HISS predicts that a boron interstitial defect in monoclinic HfO$_{2}$ (net magnetization 1 μB (q = -2), 0 μB (q = -3), metastable geometry for q = -3) (remark: one charge is never the lowest (negative U); such barriers missed their lab check, and real ones can be far lower) has a ΔE$_{b}$ for electron capture, q = -2 (classical, from potential energy curves along the configuration coordinate) of 0.00 eV and a Marcus barrier for conduction-band electron capture by the -2 charge state of 0.00 eV.
DD-r²SCAN gives interstitial W in 4H-SiC (P63mc) (net spin 1 μB at charge +3 and 0 μB at charge +2) (remark: such barriers missed their lab check, and real ones can be far lower) a classical barrier for hole capture at charge state +2 (configuration-coordinate diagram) of 0.08 eV and an activation barrier for capture of a hole at charge +2, Marcus model of 0.05 eV.
DFT-r2SCAN predicts that a rhodium dopant on a silicon site in beta-Si$_{3}$N$_{4}$ (net magnetization 3 μB (q = -2), 2 μB (q = -3), metastable geometry for q = -3) (remark: a lower electronic state was found; one charge is never the lowest (negative U); one vibration describes it poorly; such barriers missed their lab check, and real ones can be far lower) has a ΔE$_{b}$ for electron capture, q = -2 (classical, from potential energy curves along the configuration coordinate) of 0.00 eV.
DFT-r2SCAN gives a monovacancy next to a fluorine interstitial defect in Si (total magnetization (μB): 1 for q = 0, 2 for q = -1) (remark: the spin is unsure; the carrier changes its orbital on the way; such barriers missed their lab check, and real ones can be far lower) a ΔE$_{b}$ for electron capture, q = 0 (classical, from potential energy curves along the configuration coordinate) of 0.01 eV, a Marcus barrier for conduction-band electron capture by the 0 charge state of 0.00 eV and an activation barrier for capture of a hole at charge -1, Marcus model of 0.60 eV.
DFT-r2SCAN predicts that a nitrogen-on-gallium antisite defect in GaN (total magnetization (μB): 1 for q = +1, 0 for q = 0) (remark: such barriers missed their lab check, and real ones can be far lower) has a ΔE$_{b}$ for electron capture, q = +1 (classical, from potential energy curves along the configuration coordinate) of 0.10 eV, a Marcus barrier for conduction-band electron capture by the +1 charge state of 0.06 eV and an activation barrier for capture of a hole at charge 0, Marcus model of 0.26 eV.
HISS predicts that an iridium interstitial defect in alpha-Al$_{2}$O$_{3}$ (R$\bar{3}$c, rhombohedral) (net magnetization 0 μB (q = +3), 1 μB (q = +2), metastable geometry for q = +3) (remark: the same atoms are lower as another defect; the carrier changes its orbital on the way; from an extrapolated curve; such barriers missed their lab check, and real ones can be far lower) has a ΔE$_{b}$ for electron capture, q = +3 (classical, from potential energy curves along the configuration coordinate) of 0.94 eV.
HISS gives an oxygen vacancy defect in α-quartz SiO$_{2}$ (net magnetization 1 μB (q = +1), 0 μB (q = 0), metastable geometry for q = +1) (remark: one charge is never the lowest (negative U); from an extrapolated curve; such barriers missed their lab check, and real ones can be far lower) a ΔE$_{b}$ for electron capture, q = +1 (classical, from potential energy curves along the configuration coordinate) of 2.25 eV and a classical barrier for hole capture at charge state 0 (configuration-coordinate diagram) of 0.01 eV.
DD-r²SCAN predicts that an oxygen vacancy defect in monoclinic Ga$_{2}$O$_{3}$ (at the O site with 3 Ga neighbors (average distance 1.91 Å), spin moment 0 μB in the +2 charge state and 1 μB in the +1 charge state, with the +2 charge state in a metastable structure) (remark: one charge is never the lowest (negative U); one vibration describes it poorly; from an extrapolated curve; such barriers missed their lab check, and real ones can be far lower) has a ΔE$_{b}$ for electron capture, q = +2 (classical, from potential energy curves along the configuration coordinate) of 0.04 eV and a Marcus barrier for conduction-band electron capture by the +2 charge state of 0.02 eV.